Simulation summary

Calculations on Sr2ZrTiO6 (I4/m) (-0.75% biaxial strain in the (001) plane) with GGA-PBE yield a strain normal to the (001) plane of 0.495 %.
Calculations on PtS (#131) ((001) biaxial strain, ε = +1.5%) with GGA-PBEsol yield a strain normal to the (001) plane of -1.251 %.
With GGA-PBEsol, we obtain for MgCdSn<sub>2</sub>P<sub>4</sub> (#82) ((001) biaxial strain, ε = +2%) a strain normal to the (001) plane of -2.481 %.
Calculations on Pb<sub>2</sub>ZrTiO<sub>6</sub> (#99) ((001) biaxial strain, ε = -2.4%) with GGA-PBEsol yield a strain normal to the (001) plane of 5.643 %.
With GGA-PBEsol, we obtain for Cu₂MnGaTe₄ (copper manganese gallium telluride) (I4̄) ((001) in-plane biaxial strain of -0.8%) a strain normal to the (001) plane of 1.129 %.
With GGA-PBE, we obtain for Fe<sub>2</sub>Co<sub>3</sub>Cu<sub>3</sub> (#99) ((001) biaxial strain, ε = +3.6%) a strain normal to the (001) plane of -5.444 %.
With GGA-PBEsol, we obtain for K<sub>2</sub>Ag<sub>2</sub>SeTe (#99) ((001) biaxial strain, ε = +2%) a strain normal to the (001) plane of -1.906 %.
With GGA-PBEsol, we obtain for Pb<sub>4</sub>SnSe<sub>5</sub> (#139) ((001) biaxial strain, ε = -1.2%) a strain normal to the (001) plane of 0.213 %.